Simulation summary

## one H2O molecule on free-standing graphene with a divacancy whose 4 rim atoms are replaced by O
HSE06-D3(BJ) on r²SCAN+rVV10 geometries results
remark: r2SCAN+rVV10 missed its lab check on the few such cases measured; partly strain, at r2SCAN+rVV10's lattice constant
ΔE_TS for permeation (vs. free gas): 4.27 eV
energy barrier E_b for crossing the membrane from the physisorption well: 4.48 eV